Calculated properties

Calculations on substitutional S on the As site (SAs) in Cu$_2$HfAs$_2$ in P$\bar{3}$m1, no. 164 (1 in 18) with WC yield a density of states within about 0.4 eV of the Fermi level of 0.268 states/eV per atom.
Calculations on CaTi2In2Ga2 in Imm2 with PBEsol yield a bulk modulus of 82 GPa.